First-principles data

Task: estimate the hybrid DFT (HSE06) result for near-interfacial V_O in an amorphous HfO2/InGaZnO4 bilayer, both layers amorphous (z = 2.7 Å into a-InGaZnO4 (z = 0 at interface 1), bonding neighbors: 1 Ga, 1 In, 1 Zn) (remark: one site in one model; this method missed its lab check).
Answer: isotropic part of the 115In hyperfine tensor at the atom with the largest spin, charge state +1 5188.6 MHz